Computed values

ErRbSbF₇ (Cmcm) was studied in r2SCAN+rVV10, where its formation energy equals -3.40 eV atom⁻¹.

AlMgAsSe (R3m) was studied in HSE, where its computed minimum vertical gap between the valence and conduction bands equals 2.74 eV and its bandgap calculated with spin–orbit coupling (SOC) equals 2.64 eV.

Within r²SCAN, NbTiO₃N (P2₁) is found to have a ρ of 5.50 g/cc, an energy relative to competing phases of 69 meV/atom and a cohesive energy of 6.66 eV atom⁻¹.

Within r²SCAN, W₃Si₂O₁₃ (R3̄) is found to have a computed minimum vertical gap between the valence and conduction bands of 2.25 eV.

Within r²SCAN, the V₃TlO₈(111̄) surface (P2₁/m) is found to have a specific surface energy of 0.46 J m-2.

the Pb₃Ba₂O₈(110) surface (C2/m) was studied in r²SCAN, where its specific surface energy equals 0.72 J m-2.

Ag₃Br (I4/mmm) was studied in rev-vdW-DF2, where its formation energy equals -0.09 eV atom⁻¹.

Within Boltzmann equation in PET-MAD, on a structure that the potential relaxed and DFT didn't, SnTiHf₂HgSr₃O₁₂ (P1) (temperature: 300) is found to have a Tr(κ_L)/3 at 300 K (BTE, ML interatomic potential) of 1.77 W/(m·K), a κ_L along the highest-κ_L direction (BTE, MLIP, 300 K) of 1.91 W/(m·K), a LTC in the most thermally resistive direction at 300 K from the phonon Boltzmann equation with MLIP force constants of 1.56 W/(m·K), a ratio of κ_L along the most conductive direction to that along the least conductive at 300 K (Boltzmann transport, ML interatomic potential) of 1.22, a κ_L,avg (300 K, isotopically pure, BTE, MLIP) of 1.78 W/(m·K) and a mean frequency-normalised phonon linewidth at 300 K from MLIP-based Boltzmann transport of 4.15 %.

Within r2SCAN+rVV10, Sc₂SCl₂ (P3̄m1) is found to have a formation energy of -2.28 eV atom⁻¹.

Zr₃Sc₄MnN₈ (R3̄m) (wavelength: 633, thickness: 10) was studied in r2SCAN, for the best-conducting or the mean polarisation, where its energy of the first plasmon for the polarisation of highest conductivity or averaged over polarisations equals 1.70 eV.

Mg2TaVO6 (R3) was studied in r2SCAN+U, where its largest site-resolved magnetic moment equals 1.51 μB, its J_s equals 0.00 T and its energy gain of the FM state over the most stable alternative spin configuration equals -2 meV per magnetic atom.

Al₂BeSe₄ (I4̄) was studied in HSE, where its computed minimum vertical gap between the valence and conduction bands equals 3.28 eV and its bandgap calculated with spin–orbit coupling (SOC) equals 3.15 eV.